DFT results

Task: estimate the r2SCAN with HSE06 band edges result for Sr vacancy in Sr4Nb2O9 in P63/m (site 4f at 1/3 2/3 0.14) (remark: further charges may be stable).
Answer: PL band width W(300 K) for electron capture by the -1 state 0.72 eV

Q: What does HSE06 give for hydrogen on the oxygen site in α-quartz SiO₂ in P3₂21?
A: The no-phonon line energy for hole trapping by the defect in charge state 0 is 5.01 eV, the Franck-Condon shift d_FC for capture of a hole by a center of charge 0 is 1.47 eV, the ⟨ħω⟩ (h⁺ capture, initial q = 0) is 84 meV, the classical NMP hole-capture barrier (initial charge state 0) is 2.14 eV, the luminescence peak if a centre of charge 0 captures a hole radiatively is 3.54 eV and the emission FWHM at 300 K for hole capture in charge state 0 is 0.86 eV.

Q: What does r²SCAN give for a dilute Fe solute in NiCu7 in Fm-3m (remark: it replaces Cu)?
A: The dissolution enthalpy under solute-saturated conditions is 0.99 eV, the volume difference relative to the pure host is 1.3 Å³ per solute atom and the solute magnetic moment is 3.1 μ_B.

Q: What does HSE06 give for the complex formed by the nitrogen self-interstitial and the nitrogen self-interstitial in wurtzite AlN (remark: the host may rearrange around N_i–N_i(-4); N_i–N_i(-4) may not be converged; N_i–N_i(-6) is lower with its parts further apart; the host may rearrange around N_i–N_i(-6); N_i–N_i(-6) may not be converged; at or just beyond a band edge in HSE06)?
A: The (4−/6−) level relative to the valence band maximum is 5.92 eV and the (4−/6−) level's depth below the conduction band minimum is -0.32 eV.